DFT results

Task: estimate the HSE06 result for Ta on C's site in 4H-SiC in P63mc (4H polytype, quasi-cubic (k) C site, charge +1, Ta relaxed off the site) (remark: from a small supercell, whose images affect the defect strongly).
Answer: distance from Ta to Si (the 4th nearest Si among the neighbors of Ta and of its starting site) 2.66 Å and stretching force constant between Ta and Si (the 4th nearest Si among the neighbors of Ta and of its starting site) 6.1 eV/Å²

Q: What does r²SCAN+rVV10 on rev-vdW-DF2 geometries give for an ordered monolayer of the thiol C12H26S (R-SH → RS* + ½ H2, R = dodecyl) on unmodified rhodium (111) (5.36 molecules per nm², 1 per cell) (remark: this kind of calculation missed its lab check; such changes were mostly too negative)?
A: The change in work function on coating is -1.97 eV.

Q: What does PBEsol on HSE06 geometries give for a Ti-site vacancy (V_Ti) in rutile (titania) (charge 0, spin 1, about C1 symmetry, nucleus: Ti with 6 O at 1.75 to 2.41 Å, 3.12 Å from the atom with the most spin) (remark: the state is in doubt)?
A: The isotropic ⁴⁷Ti hyperfine coupling a is -0.43 MHz, the axial ⁴⁷Ti hyperfine coupling b (A∥ = a + 2b) is -0.74 MHz, the quadrupole coupling eQVzz/h of ⁴⁷Ti is 42.2 MHz and the net spin on the atom (in its Voronoi cell) is 0.012 electrons.

Q: What does HSE06 on r²SCAN geometries give for an In atom (bonded to 5 O at 2.00 to 2.24 Å) in In-Ga-Zn oxide (amorphous, 1:3:2 metal atomic ratio) (defect-free, quenched sample 2) (remark: such values missed their lab check, which had only other elements; a learned potential made the glass)?
A: The quadrupole coupling C_Q of ¹¹⁵In is -276 MHz.

Q: What does rev-vdW-DF2 give for Ti(NH3) adsorbed on N/Ti-terminated TiN(100)?
A: The net Bader charge on the adsorbate is 0.88 e, the work function change on adsorption (one adsorbate per 1.07 nm²) is -0.90 eV and the highest harmonic wavenumber of the adsorbate is 3410 cm-1.

Task: estimate the ωB97M-V//ωB97X-D3(BJ) result for the gas-phase ion-pair formation e⁻ + SiCl2(PMe3) → SiCl2⁻ + PMe3⁺ + e⁻ (remark: not checked against measurements).
Answer: thermochemical threshold energy at 0 K 7.74 eV

Task: estimate the r²SCAN-D4//ωB97X-D3(BJ) result for the gas-phase dissociation TiCl(OH)3 → TiCl(OH)2 + OH (remark: not checked against measurements).
Answer: bond dissociation energy at 0 K 4.64 eV

Task: estimate the r²SCAN+rVV10//rev-vdW-DF2 result for SiH3N(C(CH3)(NCH3))(CH3) adsorbed on Si-terminated MnP-type RhSi(011) (axes b < a < c) (remark: the same calculation in rev-vdW-DF2 missed its lab check on binding energies; some starts fell apart, so it may be short-lived).
Answer: harmonic free energy of adsorption at 10 Pa (200 °C) -0.38 eV, harmonic free energy of adsorption at 10 Pa (300 °C) -0.08 eV and harmonic free energy of adsorption at 10 Pa (400 °C) 0.21 eV

Q: What does rev-vdW-DF2 give for the surface reaction SiI3N(C(CH3)(NCH3))(CH3)(ads) → SiI2N(C(CH3)(NCH3))(CH3)(ads) + I(ads) on NiSi2(111) with Si termination (remark: this method missed its lab check; a lower, chelated state may have been missed)?
A: The activation barrier from the adsorbed reactant is 0.00 eV.

Task: estimate the ωB97M-V//ωB97X-D3(BJ) result for the gas-phase dissociative ionization e⁻ + Mo(iPrCp)2 → Mo(iPrCp)⁺ (rearranged) + iPrCp + 2 e⁻ (remark: not checked against measurements).
Answer: thermochemical threshold energy at 0 K 11.02 eV

Task: estimate the r2SCAN result for an interstitial F atom (F_i) in cubic platinum in Fm-3m (under 1 bar each of HF and H2, if no compound forms) (remark: not checked against measurements; run without spin, though r2SCAN would give the crystal moments).
Answer: log10 of the solubility in F atoms per host atom (100 °C) -72.7, log10 of the solubility in F atoms per host atom (400 °C) -42.2 and log10 of the solubility in F atoms per host atom (800 °C) -28.0

Q: What does r²SCAN ΔSCF give for the H–O complex (H_i–O_i) in bixbyite indium sesquioxide in Ia-3 (charge +1, atom: O with 1 H at 1.03 Å, 4 In at 2.23 to 2.41 Å and 1 O at 2.42 Å, 1.0 Å from the defect) (remark: such values missed their lab check)?
A: The core-level O 1s binding-energy shift (relative to the perfect crystal) is 1.79 eV, the initial-state part of the O 1s shift (relative to the perfect crystal) is 1.24 eV and the final-state (screening) part of the O 1s shift (relative to the perfect crystal) is 0.55 eV.